According to RPBE//rev-vdW-DF2, the N2H4* → 2 NH2* step on Rh(111) bearing an adlayer of 3.0 PF3/nm² (1.01 nm² of surface per periodic cell) (remark: not checked against measurements) has an energy of reaction with all species adsorbed separately of -1.13 eV.

According to RPBE//rev-vdW-DF2, the surface reaction CH3CH2OH_ads → CH3CHOH_ads + H_ads on Ir(111) with 2.9 × 10¹⁴ cm⁻² of preadsorbed PF3 (1.03 nm² of surface per periodic cell) (remark: not checked against measurements) has an energy of reaction with all species adsorbed separately of 0.11 eV.